r2SCAN+rVV10 predicts that a C_{i} center in ZnHg2Se3 [Cc] has a binding energy E_b of one inserted C atom of -4.62 eV, a volume change on inserting one C atom of 8.3 Å^3 and a M_tot(host cell + one C atom) − M_tot(host cell) of 0.00 Bohr magnetons. r2SCAN meta-GGA predicts that interstitial C in Fe5Co [Cmmm] has a binding energy E_b of one inserted C atom of -0.84 eV, a volume change on inserting one C atom of 7.2 Å^3 and a M_tot(host cell + one C atom) − M_tot(host cell) of -1.64 Bohr magnetons.